DFT results

* ScLi(110) surface (space group P4/mmm), film 12.5 angstroms in thickness: DFT-PBEsol E_vac − E_F 3.16 eV
* NiZr, (010)-oriented slab, slab thickness of about 10 Å: DFT-PBE cell length a 3.298 Å, b 4.075 Å, mean NN distance 2.639 Å, distance between the outermost atomic planes 7.619 Å
* cinnabar-type CdTe, point defect Sb_Te, on 1 of 12 sublattice sites: DFT-PBEsol (remark: doubtful) ΔE_sub 1.23 eV
* Sn2ZrHfN4Cl4, two-dimensional (2D) nanosheet: LAK (remark: doubtful: it includes the strain energy of another functional's geometry) E_mix (reference: ZrSnN2Cl2 and HfSnN2Cl2 sheets of the same type) 0.092 meV atom⁻¹
* Ga2AsBi (space group P3m1): DFT-PBE min. optical phonon freq. at Γ (imag. as negative) 33.67 cm-1
* GeSi3(100) surface (space group Pmn21), d_slab = 5.8 Å, hydrogen termination: HSE06@PBE ionization potential (IP) 5.14 eV
* HfSrSe6, neutral point defect V_Se (4-fold site) in a sheet, 32-site supercell, all Δμ = 0 relative to the elemental phases: DFT-PBE (remark: doubtful) E_f 0.38 eV
* Ge3Si5 (space group Pm), point defect As_Ge (site 3 of 3), dopant: As, 8.33%: DFT-PBE cell length a 6.826 Å, b 3.945 Å, unit-cell edge length c 6.817 Å, average bond length at the dopant site (4 nearest neighbors) 2.473 Å, per-atom volume change ΔV/V_0 -0.162 %